Computed values

[HSE] baddeleyite-type HfO₂, Hᵢ–Al_Hf complex, charge +1, spin 1/2, about C1 symmetry, nucleus: Hf with 7 O at 2.02 to 2.25 Å, 2.2 Å from the atom with the most spin (remark: a lower, rearranged state exists; the isotropic part lacks core polarization): principal ¹⁷⁷Hf hyperfine value (smallest in size) = -12.0 MHz, principal ¹⁷⁷Hf hyperfine value (middle in size) = -13.6 MHz, principal ¹⁷⁷Hf hyperfine value (largest in size) = -14.7 MHz